Calculations on a neutral cadmium vacancy (site 1 of 2) in Cd3Zn2Te5 (I-4m2, #119) (supercell size: 30 atoms) with r2SCAN yield a mean outward shift of the defect site's first shell of neighbours of -0.206 Å and a largest shift of a host atom of 0.207 Å.

With r2SCAN, we obtain for a neutral platinum-on-scandium antisite defect (site 2 of 2) in Sc3HfPt12 (P4/mmm, #123) (supercell size: 32 atoms) a mean outward shift of the defect site's first shell of neighbours of 0.000 Å and a largest shift of a host atom of 0.047 Å.

Calculations on a neutral antimony vacancy (site 2 of 3) in In4Ga3As4Sb3 (Cm, #8) (supercell size: 42 atoms) with r2SCAN yield a mean outward shift of the defect site's first shell of neighbours of -0.396 Å and a largest shift of a host atom of 0.650 Å.

Calculations on a neutral calcium vacancy in CaYPd6 (P4/mmm, #123) (supercell size: 32 atoms) with r2SCAN yield a mean outward shift of the defect site's first shell of neighbours of -0.086 Å and a largest shift of a host atom of 0.111 Å.

With r2SCAN, we obtain for a neutral titanium-on-aluminum antisite defect (site 2 of 2) in TiMnIr2Co2Al2 (P-4m2, #115) (supercell size: 32 atoms) a mean outward shift of the defect site's first shell of neighbours of -0.008 Å and a largest shift of a host atom of 0.039 Å.

With r2SCAN, we obtain for a neutral barium vacancy in BaO8Cl2 (Fddd, #70) (supercell size: 44 atoms) a mean outward shift of the defect site's first shell of neighbours of 0.051 Å and a largest shift of a host atom of 0.108 Å.

With r2SCAN, we obtain for a neutral tellurium-on-selenium antisite defect (next to 5 Pb and 1 Sn) in Pb3SnSe3Te (Amm2, #38) (supercell size: 32 atoms) a mean outward shift of the defect site's first shell of neighbours of 0.091 Å.

Calculations on a neutral calcium vacancy in Ca2Pd3Si (R-3m, #166) (supercell size: 24 atoms) with r2SCAN yield a mean outward shift of the defect site's first shell of neighbours of -0.052 Å and a largest shift of a host atom of 0.598 Å.

Calculations on a neutral strontium vacancy in Sr3GeO5 (P-43m, #215) (supercell size: 36 atoms) with HSE06 yield a mean outward shift of the defect site's first shell of neighbours of 0.250 Å and a largest shift of a host atom of 0.416 Å.

With r2SCAN, we obtain for a neutral gallium vacancy (site 2 of 3) in Ga5Al3Sb8 (Amm2, #38) (supercell size: 32 atoms) a mean outward shift of the defect site's first shell of neighbours of -0.245 Å and a largest shift of a host atom of 0.255 Å.

Calculations on a neutral Ta-on-Pt antisite (site 1 of 2) in TaMoCo4Pt2 (Amm2) (32-atom cell) with r2SCAN yield a mean outward shift of the defect site's first shell of neighbours of 0.016 Å and a largest shift of a host atom of 0.093 Å.

With HSE06, we obtain for a neutral fluorine vacancy in NaAlPO4F (C2/c, #15) (supercell size: 48 atoms) a mean outward shift of the defect site's first shell of neighbours of -0.055 Å and a largest shift of a host atom of 0.077 Å.